Simulation summary

At the r2SCAN level, an In atom (bonded to 5 O; 3.95 Å from the defect) at an O vacancy holding one H (charge +1; as H on metal; the missing O was bonded to 2 In and 1 Ga; nearest metals Ga at 1.9 Å, In at 1.9 Å, In at 2.5 Å, Ga at 2.9 Å and Zn at 3.0 Å) in amorphous InGaZnO_x (In/Ga/Zn molar ratio 2/3/1) (remark: such values missed their lab check, which had only other elements; a learned potential made the glass) shows a ¹¹⁵In NQCC (C_Q) of 336 MHz and an electric field gradient asymmetry parameter of 0.60. At the LAK on r²SCAN geometries level, an In atom (bonded to 6 O at 2.04 to 2.48 Å) in amorphous In-Zn oxide (In:Zn = 2:1) (defect-free, quenched sample 8) (remark: such values missed their lab check, which had only other elements; a learned potential made the glass) shows a ¹¹⁵In NQCC (C_Q) of 143 MHz. According to r2SCAN, an In atom (bonded to 5 O; 3.15 Å from the defect) at interstitial H (charge -1; as H on metal; nearest metals Ga at 1.6 Å, In at 2.8 Å, In at 3.1 Å, In at 3.3 Å and Ga at 3.3 Å) in amorphous InGaZnO_x (In/Ga/Zn molar ratio 4/1/1) (remark: such values missed their lab check, which had only other elements; a learned potential made the glass; usually not the lowest form at this charge; the sign means little, as η is near 1) has a ¹¹⁵In NQCC (C_Q) of -172 MHz and an electric field gradient asymmetry parameter of 0.95. According to HSE06 on r²SCAN geometries, an In atom (bonded to 6 O; 3.35 Å from the defect) at an O vacancy (charge 0; the missing O was bonded to 1 In and 2 Ga; nearest metals Ga at 1.5 Å, In at 1.5 Å, Ga at 2.5 Å, Ga at 3.3 Å and In at 3.4 Å) in amorphous In-Ga mixed oxide with a molar In-to-Ga ratio of 1:2 (remark: such values missed their lab check, which had only other elements; a learned potential made the glass) has a ¹¹⁵In NQCC (C_Q) of 231 MHz. According to LAK on r²SCAN geometries, an In atom (bonded to 5 O; 3.51 Å from the defect) at an O vacancy holding one H (charge -1; as H on metal; the missing O was bonded to 2 In and 2 Ga; nearest metals Ga at 1.9 Å, In at 2.1 Å, In at 2.2 Å, Ga at 2.3 Å and Ga at 3.6 Å) in amorphous In-Ga mixed oxide with a molar In-to-Ga ratio of 1:1 (remark: such values missed their lab check, which had only other elements; a learned potential made the glass; metals trap two of the electrons, and in HSE06 such forms are almost never as stable as charge +1) has a ¹¹⁵In NQCC (C_Q) of 304 MHz. According to r²SCAN with semicore states, an In atom (bonded to 6 O at 2.06 to 2.35 Å) in amorphous In-Ga oxide (In:Ga = 3:1) (defect-free, quenched sample 7) (remark: such values missed their lab check, which had only other elements; a learned potential made the glass) has a ¹¹⁵In NQCC (C_Q) of 140 MHz. According to LAK on r²SCAN geometries, an In atom (bonded to 5 O at 2.05 to 2.36 Å) in a-InGaZnO₄ (cooling rate 3 K/ps) (defect-free, quenched sample 6) (remark: such values missed their lab check, which had only other elements; a learned potential made the glass) has a ¹¹⁵In NQCC (C_Q) of 198 MHz. According to HSE06 on r²SCAN geometries, an In atom (with a share of the trapped electrons; neighbours O at 2.14, 2.24, 2.24, 2.32 and 2.35 Å; nearest metal In at 2.93 Å; 2.67 Å from the defect) at interstitial H (charge -1; as a hydroxyl; nearest metals In at 2.5 Å, In at 2.7 Å, In at 2.8 Å, Ga at 2.8 Å and Ga at 2.9 Å) in amorphous InGaZnO_x (In/Ga/Zn molar ratio 10/1/1) (remark: such values missed their lab check, which had only other elements; a learned potential made the glass; it may ionize in a larger cell; metals trap two of the electrons, and in HSE06 such forms are almost never as stable as charge +1) has a ¹¹⁵In NQCC (C_Q) of -199 MHz and an electric field gradient asymmetry parameter of 0.54. At the r2SCAN level, an In atom (bonded to 4 O; 2.86 Å from the defect) at an O vacancy (charge +2; the missing O was bonded to 1 In and 2 Ga; nearest metals Ga at 2.2 Å, Ga at 2.4 Å, Ga at 2.8 Å, Ga at 2.8 Å and In at 2.9 Å) in amorphous In-Ga mixed oxide with a molar In-to-Ga ratio of 1:5 (remark: such values missed their lab check, which had only other elements; a learned potential made the glass) shows a ¹¹⁵In NQCC (C_Q) of -371 MHz and an electric field gradient asymmetry parameter of 0.89. At the HSE06 on r²SCAN geometries level, an In atom (bonded to 5 O; 2.89 Å from the defect) at interstitial H (charge -1; as a hydroxyl; nearest metals In at 2.8 Å, In at 2.9 Å, Ga at 2.9 Å, In at 3.0 Å and In at 3.1 Å) in amorphous In-Ga mixed oxide with a molar In-to-Ga ratio of 2:1 (remark: such values missed their lab check, which had only other elements; a learned potential made the glass; metals trap two of the electrons, and in HSE06 such forms are almost never as stable as charge +1; includes a lasting rearrangement of the glass) shows a ¹¹⁵In NQCC (C_Q) of -216 MHz. At the HSE06 on r²SCAN geometries level, an In atom (neighbours O at 2.12, 2.17, 2.17, 2.21 and 2.36 Å; H at 1.92 Å; nearest metal In at 3.14 Å; 1.92 Å from the defect) at an O vacancy holding one H (charge +1; as H on metal; the missing O was bonded to 3 In and 1 Zn; nearest metals In at 2.1 Å, In at 2.2 Å, Zn at 2.6 Å, In at 2.7 Å and Zn at 2.9 Å) in amorphous InGaZnO_x (In/Ga/Zn molar ratio 3/1/1) (remark: such values missed their lab check, which had only other elements; a learned potential made the glass) shows a ¹¹⁵In NQCC (C_Q) of -79 MHz and an electric field gradient asymmetry parameter of 0.52. At the r2SCAN level, an In atom (bonded to 5 O and 1 H; to 5 O without the defect; 2.00 Å from the defect) at interstitial H (charge -1; as H on metal; nearest metals In at 1.8 Å, In at 2.0 Å, In at 3.1 Å, In at 3.2 Å and In at 3.2 Å) in In₂O₃ (amorphous) (remark: such values missed their lab check, which had only other elements; a learned potential made the glass; usually not the lowest form at this charge; the sign means little, as η is near 1) shows a ¹¹⁵In NQCC (C_Q) of -120 MHz and an electric field gradient asymmetry parameter of 0.97. According to r2SCAN, an In atom (bonded to 6 O; to 5 O without the defect; 3.57 Å from the defect) at an O vacancy (charge 0; the missing O was bonded to 1 In and 2 Ga; nearest metals Ga at 1.6 Å, In at 1.9 Å, Ga at 2.4 Å, Zn at 2.8 Å and In at 3.6 Å) in amorphous InGaZnO_x (In/Ga/Zn molar ratio 1/2/1) (remark: such values missed their lab check, which had only other elements; a learned potential made the glass) has a ¹¹⁵In NQCC (C_Q) of 341 MHz and an electric field gradient asymmetry parameter of 0.26. At the HSE06 on r²SCAN geometries level, an In atom (bonded to 6 O; 3.54 Å from the defect) at an O vacancy (charge +2; the missing O was bonded to 3 In and 1 Zn; nearest metals Zn at 2.1 Å, In at 2.2 Å, In at 2.4 Å, In at 2.6 Å and In at 3.5 Å) in amorphous InGaZnO_x (In/Ga/Zn molar ratio 2/1/3) (remark: such values missed their lab check, which had only other elements; a learned potential made the glass; includes a lasting rearrangement of the glass) shows a ¹¹⁵In NQCC (C_Q) of -225 MHz. According to LAK on r²SCAN geometries, an In atom (bonded to 6 O; 3.53 Å from the defect) at interstitial H (charge -1; as a hydroxyl; nearest metals In at 2.6 Å, In at 3.0 Å, In at 3.0 Å, In at 3.3 Å and In at 3.3 Å) in amorphous In-Zn mixed oxide with a molar In-to-Zn ratio of 5:1 (remark: such values missed their lab check, which had only other elements; a learned potential made the glass; the structure isn't a minimum in HSE06; it may ionize in a larger cell; metals trap two of the electrons, and in HSE06 such forms are almost never as stable as charge +1; includes a lasting rearrangement of the glass) has a ¹¹⁵In NQCC (C_Q) of -174 MHz. According to r²SCAN with semicore states, an In atom (bonded to 6 O at 2.08 to 2.25 Å) in amorphous In-Zn oxide (In:Zn = 1:2) (defect-free, quenched sample 5) (remark: such values missed their lab check, which had only other elements; a learned potential made the glass) has a ¹¹⁵In NQCC (C_Q) of -165 MHz. According to HSE06 on r²SCAN geometries, an In atom (bonded to 5 O; 3.89 Å from the defect) at an O vacancy holding two H (charge 0; as two H on metals; the missing O was bonded to 2 In, 1 Ga and 1 Zn; nearest metals Zn at 1.7 Å, Ga at 2.0 Å, In at 2.8 Å, In at 2.8 Å and In at 3.2 Å) in amorphous In-Ga-Zn oxide (In:Ga:Zn = 3:2:1) (remark: such values missed their lab check, which had only other elements; a learned potential made the glass; includes a lasting rearrangement of the glass) has a ¹¹⁵In NQCC (C_Q) of 284 MHz. According to HSE06 on r²SCAN geometries, an In atom (bonded to 4 O; 3.93 Å from the defect) at an O vacancy (charge +2; the missing O was bonded to 2 In and 2 Zn; nearest metals In at 2.4 Å, In at 2.5 Å, Zn at 2.6 Å, Zn at 2.6 Å and Zn at 3.4 Å) in amorphous In-Zn mixed oxide with a molar In-to-Zn ratio of 1:5 (remark: such values missed their lab check, which had only other elements; a learned potential made the glass) has a ¹¹⁵In NQCC (C_Q) of -238 MHz. At the LAK on r²SCAN geometries level, an In atom (bonded to 5 O; 3.36 Å from the defect) at interstitial H (charge -1; as a hydroxyl; nearest metals Zn at 2.4 Å, Ga at 2.5 Å, Zn at 2.6 Å, Ga at 2.6 Å and In at 3.1 Å) in amorphous InGaZnO_x (In/Ga/Zn molar ratio 1/4/1) (remark: such values missed their lab check, which had only other elements; a learned potential made the glass; metals trap two of the electrons, and in HSE06 such forms are almost never as stable as charge +1; includes a lasting rearrangement of the glass) shows a ¹¹⁵In NQCC (C_Q) of -181 MHz. According to LAK on r²SCAN geometries, an In atom (bonded to 5 O; 3.45 Å from the defect) at an O vacancy (charge 0; the missing O was bonded to 3 In; nearest metals In at 1.5 Å, In at 2.2 Å, In at 2.6 Å, In at 3.5 Å and Zn at 3.5 Å) in amorphous InGaZnO_x (In/Ga/Zn molar ratio 5/1/6) (remark: such values missed their lab check, which had only other elements; a learned potential made the glass; includes a lasting rearrangement of the glass) has a ¹¹⁵In NQCC (C_Q) of -116 MHz. At the r2SCAN level, an In atom (bonded to 6 O; to 5 O without the defect; 3.56 Å from the defect) at an O vacancy holding one H (charge +1; as H on metal; the missing O was bonded to 3 In and 1 Zn; nearest metals In at 2.0 Å, In at 2.3 Å, Zn at 2.6 Å, In at 2.7 Å and In at 3.6 Å) in amorphous In-Zn mixed oxide with a molar In-to-Zn ratio of 1:3 (remark: such values missed their lab check, which had only other elements; a learned potential made the glass) shows a ¹¹⁵In NQCC (C_Q) of -218 MHz and an electric field gradient asymmetry parameter of 0.86. At the HSE06 on r²SCAN geometries level, an In atom (bonded to 4 O; to 5 O without the defect; 2.28 Å from the defect) at an O vacancy with one H 2.2 Å away (charge -1; as H on metal; the missing O was bonded to 2 In and 2 Ga; the metals nearest to the vacant site are In at 1.5 Å, Zn at 1.7 Å, In at 2.3 Å, Ga at 2.8 Å and Ga at 3.7 Å) in amorphous InGaZnO_x (In/Ga/Zn molar ratio 4/2/3) (remark: such values missed their lab check, which had only other elements; a learned potential made the glass; metals trap two of the electrons, and in HSE06 such forms are almost never as stable as charge +1) shows a ¹¹⁵In NQCC (C_Q) of -222 MHz. At the LAK on r²SCAN geometries level, an In atom (bonded to 6 O; 3.96 Å from the defect) at interstitial H (charge +1; as a hydroxyl; nearest metals Zn at 2.5 Å, In at 2.6 Å, Zn at 2.7 Å, Ga at 2.9 Å and Zn at 2.9 Å) in amorphous InGaZnO_x (In/Ga/Zn molar ratio 2/1/1) (remark: such values missed their lab check, which had only other elements; a learned potential made the glass; includes a lasting rearrangement of the glass) shows a ¹¹⁵In NQCC (C_Q) of 37 MHz. According to HSE06 on r²SCAN geometries, an In atom (bonded to 6 O; 3.85 Å from the defect) at an O vacancy with one H 2.1 Å away (charge -1; as H on metal; the missing O was bonded to 2 Ga and 1 Zn; the metals nearest to the vacant site are Ga at 1.4 Å, Ga at 1.4 Å, Zn at 2.1 Å, In at 3.1 Å and Zn at 3.1 Å) in amorphous InGaZnO_x (In/Ga/Zn molar ratio 1/1/2) (remark: such values missed their lab check, which had only other elements; a learned potential made the glass; metals trap two of the electrons, and in HSE06 such forms are almost never as stable as charge +1) has a ¹¹⁵In NQCC (C_Q) of 325 MHz. At the r2SCAN level, an In atom (bonded to 6 O; 3.16 Å from the defect) at interstitial H (charge -1; as H on metal; nearest metals Zn at 1.6 Å, Zn at 1.6 Å, In at 2.9 Å, In at 2.9 Å and In at 3.2 Å) in amorphous In-Zn oxide (In:Zn = 1:1) (remark: such values missed their lab check, which had only other elements; a learned potential made the glass; usually not the lowest form at this charge; includes a lasting rearrangement of the glass) shows a ¹¹⁵In NQCC (C_Q) of -154 MHz and an electric field gradient asymmetry parameter of 0.64. According to LAK on r²SCAN geometries, an In atom (bonded to 6 O at 2.07 to 2.40 Å) in amorphous InGaZnO_x (In/Ga/Zn molar ratio 2/1/2) (defect-free, quenched sample 7) (remark: such values missed their lab check, which had only other elements; a learned potential made the glass) has a ¹¹⁵In NQCC (C_Q) of 302 MHz.